Compound	Space group	Case	Theory	Surface formation energy [J m⁻²]
ScNiCu(0 2 1) surface	#63	non-spin-polarized	r²SCAN	1.68
NiPdTe(1 0 0) surface	#129	non-spin-polarized	r²SCAN	0.42